First-principles data

According to transition-state theory on rev-vdW-DF2//r2SCAN+rVV10, the reaction Ru(tmm)(CO)3 → Ru(tmm)(CO)2* + CO* (Ru(tmm)(CO)3 = tricarbonyl(trimethylenemethane)ruthenium) at a full inhibitor layer of p-toluidine (bound by toluidine → C7H8N* + ½ H2; 5.6 per nm²) on bare TiN(100) surface (1.78 nm² slab cell, gas phase at 10 Pa) (remark: not checked against measurements; a surface atom is drawn up, over an unknown barrier; from a constrained structure, not a true saddle; its electronic state is in doubt; the final products' energy is unknown; with estimated vibrations) has a log10 of the net rate per site in s⁻¹ at 150 °C, ignoring competing reactions of -79.3, a log10 of the net rate per site in s⁻¹ at 250 °C, ignoring competing reactions of -64.6 and a log10 of the net rate per site in s⁻¹ at 350 °C, ignoring competing reactions of -54.6. At the transition-state theory on rev-vdW-DF2//r2SCAN+rVV10 level, the reaction Si-H* + HfCp(NMe2)3 → Si-NMe2* + HfH(C5H5)(NMe2)2 (HfCp(NMe2)3 = (cyclopentadienyl)tris(dimethylamido)hafnium) on α-cristobalite SiO2(101) with 4.9 Si-H per nm² (1.63 nm² cell, gas at 10 Pa) (remark: this method missed its lab check on sticking probabilities) shows a log10 of the net rate per site in s⁻¹ at 150 °C, ignoring competing reactions of -8.9, a log10 of the net rate per site in s⁻¹ at 250 °C, ignoring competing reactions of -8.1, a log10 of the net rate per site in s⁻¹ at 350 °C, ignoring competing reactions of -7.5 and a log10 of the net rate per site in s⁻¹ at 450 °C, ignoring competing reactions of -7.0. According to transition-state theory on r2SCAN+rVV10, the reaction O-H* + MoCp2H2 → O-MoH(C5H5)2* + H2 (MoCp2H2 = bis(cyclopentadienyl)dihydridomolybdenum) on a-HfO2 (6.7 OH/nm²) (1.19 nm² slab cell, gas phase at 10 Pa) (remark: this method missed its lab check on sticking probabilities; one patch of a glass that a learned potential made; with estimated vibrations) has a log10 of the net rate per site in s⁻¹ at 150 °C, ignoring competing reactions of -12.2, a log10 of the net rate per site in s⁻¹ at 250 °C, ignoring competing reactions of -8.6, a log10 of the net rate per site in s⁻¹ at 350 °C, ignoring competing reactions of -7.2 and a log10 of the net rate per site in s⁻¹ at 450 °C, ignoring competing reactions of -6.2. According to transition-state theory on rev-vdW-DF2//r2SCAN+rVV10, the reaction MoOF4 → MoF4* + O* at a full inhibitor layer of butanethiol (bound by BuSH → C4H9S* + ½ H2; 6.1 per nm²), less one molecule per cell, on bare W(110) (1.48 nm² cell, gas at 10 Pa) (remark: not checked against measurements; from a constrained structure, not a true saddle; the adsorbed precursor is ionized, so this holds only at about one per cell; the rate leaves out the wait in a deeper state, so may be far too fast; the reference layer relaxed to a lower form; the top may be a constrained point on the way into the layer; with estimated vibrations) has a log10 of the net rate per site in s⁻¹ at 250 °C, ignoring competing reactions of 4.2, a log10 of the net rate per site in s⁻¹ at 400 °C, ignoring competing reactions of 4.2 and a log10 of the net rate per site in s⁻¹ at 550 °C, ignoring competing reactions of 4.1. At the transition-state theory on rev-vdW-DF2//r2SCAN+rVV10 level, the reaction [C4H10Si]* + Ru(tmm)(CO)3 → [C4H10Si]Ru(tmm)(CO)2* + CO (Ru(tmm)(CO)3 = tricarbonyl(trimethylenemethane)ruthenium) at a full inhibitor layer of butylsilane (bound by SiH3(nBu) → SiC4H10* + H2; 6.3 per nm²), less one molecule per cell, on clean Ru(0001) (1.57 nm² slab cell, gas phase at 10 Pa) (remark: not checked against measurements; a structure isn't fully relaxed; from a constrained structure, not a true saddle; the final products' energy is unknown; the reference layer relaxed to a lower form; with estimated vibrations) shows a log10 of the net rate per site in s⁻¹ at 150 °C, ignoring competing reactions of -78.3, a log10 of the net rate per site in s⁻¹ at 250 °C, ignoring competing reactions of -63.6 and a log10 of the net rate per site in s⁻¹ at 350 °C, ignoring competing reactions of -53.5. According to transition-state theory on optB88-vdW//r2SCAN+rVV10, the reaction C6H9* + H2O → BuCCH + OH* at a full inhibitor layer of 1-hexyne (bound by BuCCH → C6H9* + ½ H2; 6.1 per nm²) on bare Cu(111) (1.48 nm² cell, gas at 10 Pa) (remark: r2SCAN+rVV10 missed its lab check on layers' densities and losses; includes a rearrangement of the surface; other bonds change too) has a log10 of the net rate per site in s⁻¹ at 150 °C, ignoring competing reactions of -11.6, a log10 of the net rate per site in s⁻¹ at 250 °C, ignoring competing reactions of -8.2, a log10 of the net rate per site in s⁻¹ at 350 °C, ignoring competing reactions of -6.2 and a log10 of the net rate per site in s⁻¹ at 450 °C, ignoring competing reactions of -5.3.